{"compound": "Al₄HfZr₂C₆", "space_group": "R-3m", "system": "neutral C vacancy (next to 3 Al and 3 Zr), supercell size: 52 atoms", "method": "r²SCAN", "density of states within about 0.4 eV of the Fermi level [states/eV per atom]": 0.149}
{"compound": "Ti₄ZnGe₇", "space_group": "I-4m2", "system": "Ge-site Si (site 3 of 5), doped with 7.14% silicon", "method": "PBEsol", "density of states within about 0.4 eV of the Fermi level [states/eV per atom]": 0.388}
{"compound": "Mn10Ge3Si3", "space_group": "P-62m", "system": "neutral Mn vacancy (next to 3 Ge, 2 Mn and 3 Si), 32-atom cell", "method": "HSE06", "density of states within about 0.4 eV of the Fermi level [states/eV per atom]": 0.308, "spin polarisation near the Fermi level [%]": -32.20, "net spin moment of the cell [μB]": 62.77, "largest spin moment on one atom [μB]": 3.754}
{"compound": "AlSbSe₄", "space_group": "C2/m", "system": "neutral Se vacancy (next to 2 Al and 1 Sb), supercell size: 36 atoms", "method": "rVV10", "density of states within about 0.4 eV of the Fermi level [states/eV per atom]": 0.426}
{"compound": "Ti3C2Si", "space_group": "P63/mmc", "system": "Pb substituting for Si, 1 in 8", "method": "PBEsol", "density of states within about 0.4 eV of the Fermi level [states/eV per atom]": 0.303}
{"compound": "Ni₈PtSi₃", "space_group": "P1", "system": "near pair", "method": "GAM", "density of states within about 0.4 eV of the Fermi level [states/eV per atom]": 0.717}
{"compound": "TiNi₉Sb₂", "space_group": "P4/mmm", "system": "neutral antisite Ti on the Ni sublattice (site 4 of 4), supercell size: 48 atoms", "method": "LDA", "density of states within about 0.4 eV of the Fermi level [states/eV per atom]": 0.715}
{"compound": "La₄SbAs₂Te", "space_group": "P2/m", "system": "neutral La vacancy (next to 3 As, 1 Sb and 2 Te), supercell size: 32 atoms", "method": "r²SCAN+D3(BJ)", "density of states within about 0.4 eV of the Fermi level [states/eV per atom]": 0.166}
{"compound": "ZrNb₃Ti₂Ge₄", "space_group": "Amm2", "method": "WC", "density of states within about 0.4 eV of the Fermi level [states/eV per atom]": 0.472}
{"compound": "A15 Mo3Pt", "space_group": "Pm-3n", "system": "Si substituting for Pt, 1 in 8", "method": "HSE06", "density of states within about 0.4 eV of the Fermi level [states/eV per atom]": 0.714}
{"compound": "Ag12InAl3", "space_group": "P4/mmm", "system": "neutral N interstitial, 32-atom cell", "method": "PBEsol", "density of states within about 0.4 eV of the Fermi level [states/eV per atom]": 0.294}
{"compound": "TaGe2", "space_group": "P3212", "system": "Pb substituting for Ge, 1 in 18", "method": "r²SCAN", "remark": "doubtful: the average over energy may be far from the value at the Fermi level itself, and can even change the other way", "density of states within about 0.4 eV of the Fermi level [states/eV per atom]": 0.304}
{"compound": "Cu2Sb-type MnAlGe", "space_group": "P4/nmm", "system": "neutral Mn vacancy, supercell size: 24 atoms", "method": "PBEsol", "density of states within about 0.4 eV of the Fermi level [states/eV per atom]": 0.473, "spin polarisation near the Fermi level [%]": -20.16, "net spin moment of the cell [μB]": 12.8, "largest spin moment on one atom [μB]": 2.197}
{"compound": "NbRh", "space_group": "Pmma", "system": "Rh-site Au (site 1 of 2), substituted fraction x = 1/12", "method": "rev-vdW-DF2", "density of states within about 0.4 eV of the Fermi level [states/eV per atom]": 0.857}
{"compound": "AgC₂S₂O₆F₆", "space_group": "P-1", "method": "r²SCAN+rVV10", "density of states within about 0.4 eV of the Fermi level [states/eV per atom]": 0.136}
{"compound": "ordered Ge₁.₅Si₁.₅C", "space_group": "Pmm2", "method": "rSCAN", "density of states within about 0.4 eV of the Fermi level [states/eV per atom]": 0.044}